Simulation summary

SCAN+rVV10 predicts that hexagonal Na3Ca3Sb2Bi (#189) has a theoretical Eg (direct) of 0.982 eV.
DD-r²SCANH predicts that monoclinic Mo4Te5S3 (#8) (+3% shear deformation between [001] and [010]) has a theoretical Eg (direct) of 1.320 eV.
GW (G₀W₀@PBE) predicts that trigonal AlB5N6 (#156) (-2.4% isotropic strain within the (10-10) plane) has a theoretical Eg (direct) of 6.573 eV.
HSE06 predicts that Au2SiSe3 (Cmc21) (remark: doubtful: it relaxed to a cell whose proportions differ from the given one's by over 8%) has a theoretical Eg (direct) of 2.678 eV and a median optical transition energy E_med of 6.099 eV.
HSE06 gives orthorhombic Rb2AgAuCl5F (#42) (lattice parameters set to Cs2AgAuCl5F values) a theoretical Eg (direct) of 2.101 eV.
DD-r²SCANH predicts that tetragonal Mg3Hg2Se5 (#119) (-0.75% isotropic strain within the (001) plane) has a theoretical Eg (direct) of 1.586 eV.
HISS predicts that monoclinic C6H8N2Se2 (#14) (remark: doubtful: the k-mesh, or the interpolation on it, may be too coarse) has a theoretical Eg (direct) of 0.508 eV and a directionally averaged hole effective mass (harmonic mean) of 2.645 m0.
B3LYP gives tetragonal carbon tetraiodide (#121) (-0.8% strain applied along the [110] axis) a theoretical Eg (direct) of 2.405 eV.